Computed values

2H-CrSe2 by LDA (VWN) (remark: doubtful: it includes the strain energy of another functional's geometry) => E − E_1T -153.4 meV per atom
cubic SnSe2 [Pa-3, no. 205] by MACE-MPA-0 (machine-learned potential) (remark: doubtful: it includes the strain energy of another functional's geometry) => E − E_1T 206.6 meV per atom
2H-VSe2 [P63/mmc] by TPSS (remark: doubtful: it includes the strain energy of another functional's geometry) => E − E_1T -17.13 meV per atom
4H-SnS2 by PBE+D3(BJ) => E − E_1T 0.860 meV per atom
hexagonal HfSe2 [P6_3/mmc, no. 194] by rVV10 (remark: doubtful: it includes the strain energy of another functional's geometry) => E − E_1T 181.4 meV per atom